Q: What does LDA give for Sn substituting for Ni in Ni in Fm-3m (1 in 27) (remark: doubtful)?
A: The cell spin magnetic moment is 13.84 μ_B.

Task: estimate the DD-RSH-CAM result for the point defect Ge_Te in NiAs-type magnesium telluride in P63/mmc (2.78% Ge substitution).
Answer: cell spin magnetic moment 2 μ_B and largest local magnetic moment (spin contribution) 0.723 μ_B

Task: estimate the GGA-PBEsol result for the neutral point defect v_I in cubic IK2LaO6 in Fm-3m (cell size N_atoms = 40) (remark: doubtful: the moment doesn't fit the electron count, so bands are partly filled on this k-mesh).
Answer: cell spin magnetic moment 0.842 μ_B and largest local magnetic moment (spin contribution) 0.058 μ_B

Q: What does r2SCAN-L give for a vanadium-on-Cu substitution in 2H-CuO2Sc in P63/mmc (25% V substitution) (remark: doubtful: the moment doesn't fit the electron count, so bands are partly filled on this k-mesh)?
A: The cell spin magnetic moment is 2.12 μ_B and the largest local magnetic moment (spin contribution) is 1.766 μ_B.